| formula | system | theory | remark | defect-induced Mo 3d BE shift in the initial-state approximation (one atom, 1.8 Å from the defect center) [eV] | defect-induced Hf 4f BE shift in the initial-state approximation (one atom, 2.1 Å from the defect center) [eV] | defect-induced Hf 4f BE shift in the initial-state approximation (one atom, 2.2 Å from the defect center) [eV] | defect-induced O 1s BE shift in the initial-state approximation (one atom, 2.4 Å from the defect center) [eV] | defect-induced O 1s BE shift in the initial-state approximation (one atom, 2.6 Å from the defect center) [eV] | defect-induced O 1s BE shift in the initial-state approximation (one atom, 2.8 Å from the defect center) [eV] |
|---|---|---|---|---|---|---|---|---|---|
| monoclinic HfO2(010) between Mo(110) electrodes with 5.6 more O per nm² | H on O's site (1.8 Å into the monoclinic HfO2(010) from the electrode's outer plane; nearest its centre are H at 0.0 Å, Mo at 1.8 Å and Hf at 2.1 Å) in a stack | PBEsol on r²SCAN geometries | atoms' shifts narrowly missed their lab check; one small model of the interface | -0.26 | 0.09 | 0.34 | 0.29 | 0.07 | 0.16 |